First-principles data

When an Cu atom dissolved interstitially in amorphous HfO2 (net charge -1, mean of per-cell minimum-energy sites) is calculated with r²SCAN (remark: this method missed its lab check; a learned potential made the glass; charge or spin leaves the guest in some cells), the distance from Cu to its nearest neighbor is 1.96 Å.